First-principles data

| Formula | Symmetry | System | Functional | Remark | Result |
|---|---|---|---|---|---|
| low-density a-InGaZnO4 (ρ = 5.53 g/cm³) | - | O atom (bonded to 2 In and 1 Ga at 1.80 to 2.27 Å), defect-free, melt-quenched sample 4 | DFT (r2SCAN) | such values missed their lab check; a learned potential made the glass | ¹⁷O quadrupole coupling constant (C_Q) 5.11 MHz; EFG asymmetry parameter η 0.69 |
| P21/c monoclinic phase of HfO2 with Sc dopants at 6.25% of cation sites and charge-neutralizing O vacancies at 1.56% of sites | - | on a (001) polar-phase template at -3% epitaxial strain, in its own energetically favored orientation, one Hf30Sc2O63 quasirandom configuration | DFT-PBEsol | not checked against measurements | shortest cell edge in the pseudocubic setting 4.867 Å; intermediate edge length of the pseudocubic cell 5.064 Å; length of the longest pseudocubic cell edge 5.391 Å |
| gas-phase silylation Rh(EtCp)(chd) + SiH4 → Rh(SiH3)(chd) + EtCpH | - | EtCpH: 1-ethylcyclopentadiene, chd: 1,3-cyclohexadiene | ωB97X-D3(BJ) | - | ΔS_rxn at 298 K and 1 bar 69.6 J/(mol K); vibrational zero-point term in Δ_rH 3.1 kJ mol⁻¹ |
| Si3N4 with an amorphous structure | - | reaction Si-N + HF → Si-F + H-N of one molecule with one Si-N bond, attack on the Si of an SiN4 unit at one 1.66 Å bond chosen for a low saddle point, leaving N shared by 3 Si at 113° and 121° to that bond | PBE0-D3(BJ) on r²SCAN+rVV10 geometries | a learned potential made the glass; the attacked bond doesn't fully break | calculated electronic gap of the cell at k = 0 in the transition state (TS) 5.31 eV; calculated product-state energy gap of the cell at the Gamma point 5.28 eV |
| the gas-phase dissociative electron attachment e⁻ + TeH(NEtMe) → Te(NEtMe)⁻ + H | - | - | r²SCAN-D4//ωB97X-D3(BJ) | not checked against measurements | minimum energy thermochemically required for the reaction at 0 K 0.85 eV |
| Rh | Fm-3m | isolated 1.1 nm thick (111) slab, slab of 5 atomic layers, ordered N adlayer (8 atoms/nm²) on the top surface, 300 K, transport along [1-21] | DFT (r2SCAN) | not checked against measurements; magnetic here, unlike the bulk, perhaps spuriously; functionals differ widely on its moments; the adsorbed layer is unstable against desorbing as molecules | ballistic conductance per unit width 22.3 G₀/nm; Sharvin conductance per unit cross section G_Sh/A 1.58 ×10¹⁵ S/m²; ratio of ballistic conductance per cross-sectional area to that of the bulk 0.683; σ/σ_bulk (same constant τ) 0.469; majority-spin fraction of the ballistic conductance 47 %; G_bal/G_bal,clean along the same crystal direction 0.908 |
| H_i in a-In-Ga-Zn-O (In:Ga:Zn = 5:1:6) | - | avg. over sites | DD-PBE0 | a learned potential made the glass; not checked against measurements | E_a,min (single proton hop to another O, q = +1) 0.62 eV |
| HCOOH on AlN(0001) with the top Al atoms 75% NH2- and 25% NH3-covered | - | molecular adsorption, coverage 1.00 nm⁻² | rev-vdW-DF2//r²SCAN+rVV10 | not checked against measurements; the slab has an unscreened polarization field; at best metastable, as a reacted form is lower in r2SCAN+rVV10 | adsorption energy E_ads (negative = exothermic) -0.56 eV |
| clean stepped Si(001)-2×1 with rebonded SB steps | - | reaction Si3H8(g) → SiH(SiH3)2* + H* (dissociative adsorption) at the two atoms of the upper terrace's last dimer (bare Si and bare Si), 4.73 nm² slab cell | transition-state theory on HSE06-D3(BJ)//r²SCAN+rVV10 | r2SCAN+rVV10 missed its lab check on barriers; the steps were kept buckled, though a level form with spins is lower in some methods | log10 of the reaction rate per free site in s⁻¹ from the gas at 1 Torr and 400 °C 4.5; log10 of the reaction rate per free site in s⁻¹ from the gas at 1 Torr and 600 °C 3.7; log10 of the reaction rate per free site in s⁻¹ from the gas at 1 Torr and 800 °C 3.2; log10 of the reaction rate per free site in s⁻¹ from the gas at 1 Torr and 1000 °C 2.9; log10 of the rate coefficient in s⁻¹ for crossing the barrier out of the adsorbed state at 400 °C 8.4; log10 of the rate coefficient in s⁻¹ for crossing the barrier out of the adsorbed state at 600 °C 9.4 |
| amorphous oxide with a metal composition of In:Ga:Zn = 4:2:3 | - | O atom (bonded to 2 In and 1 Ga; 2.57 Å from the defect) at interstitial H (charge -1; as H on metal; nearest metals In at 1.8 Å, Zn at 1.8 Å, Ga at 2.8 Å, In at 2.9 Å and Zn at 3.0 Å) | LAK on r²SCAN geometries | such values missed their lab check; a learned potential made the glass; usually not the lowest form at this charge | ¹⁷O quadrupole coupling constant (C_Q) 4.44 MHz |
| iPrNH2 adsorbed on α-cristobalite SiO2(101) with 4.9 single silanols per nm² | - | coverage 0.61 per nm², intact | r²SCAN+rVV10 | - | surface preparation energy (distortion to the adsorption geometry) 0.38 eV; adsorbate preparation energy 0.03 eV; adsorbate-surface interaction energy relative to the deformed fragments -1.42 eV; ΔE_c,nl on adsorption (nonlocal dispersion term) -0.26 eV |
| Mo | Im-3m | boron interstitial (B_i), lowest-energy site, B coordinated by 6 Mo | DFT (r2SCAN) | - | Bader charge on B -1.01 e; B Bader volume 8.5 Å3 |
| ZrO2 in the polar orthorhombic Pca2_1 structure with Al replacing 6.25% of the cations and O vacancies on 1.56% (compensating) and 1.56% (uncompensated) of the O sites | - | stress-free cell, one SQS of composition Zr30Al2O62, uniform +P to -P reversal, polar ↔ spacer layers | r²SCAN+rVV10 | - | mean anion displacement between the two polarization states, relative to the cations 0.459 Å; average dynamical charge per anion along the switching path -2.00 e |
| hydroxylated anatase TiO2(001) at 4.7 terminal OH per 100 Å² after adsorbing 3.1 HF per 100 Å² | - | lateral cell area of 1.28 nm² | r²SCAN+rVV10 | - | mean Bader charge per added hydrogen atom bonded to 1 O 0.62 e; mean bonded H-O interatomic distance, added H attached to 1 O 0.971 Å |
| gas-phase reaction BiH2(OSiMe3) → BiH + SiMe3(OH) | - | - | PBE0-D3(BJ) | - | absolute value of the TS imaginary frequency 1508 cm^-1; Bi···H separation in the TS structure for the bond undergoing scission 1.867 Å; Bi···O separation in the TS structure for the bond undergoing scission 2.257 Å; length of the incipient O-H bond at the first-order saddle point 1.397 Å |
| lanthanum-doped wurtzite AlN, 16.7% of cation sites, column-ordered along the c direction | - | variable-cell relaxation to zero stress, Al40La8N48 supercell | r²SCAN+rVV10 | this method missed its lab check | square of the thickness-mode electromechanical coupling factor k_t 2.0 % |